Calculated properties

DFT (r2SCAN) gives ordered Y<sub>2</sub>NBr<sub>0.5</sub>Cl<sub>2.5</sub> in Cm, No. 8 a conduction-band effective mass of 1.45 m0.
DFT-PBEsol predicts that Ga2Al3P2As3 in R3m has a lowest zone-center optical phonon frequency (negative if imaginary) of 50.85 1/cm, an average κ<sub>L</sub> at 300 K of 31.45 W m-1 K-1, a κ<sub>L</sub> perpendicular to c at 300 K of 37.18 W m-1 K-1 and an average lattice thermal conductivity of the isotopically pure crystal at 300 K of 31.85 W m-1 K-1.
r²SCAN+D3(BJ) gives Mg<sub>2</sub>Cd<sub>3</sub>ZnO<sub>6</sub> in C2, No. 5 (remark: doubtful) a reciprocal of the direction-averaged inverse hole effective mass of 1.414 m0.
vdW-DF-C09 gives Ca<sub>2</sub>CN<sub>2</sub>I<sub>2</sub> in C2/m, No. 12 a reciprocal of the direction-averaged inverse hole effective mass of 0.788 m0, a Voigt–Reuss–Hill shear modulus of 10.82 GPa, a Young's modulus E in the Hill approximation of 28.37 GPa, a VRH Poisson's ratio of 0.311 and a longitudinal wave velocity of the polycrystalline aggregate of 3.297 km/s.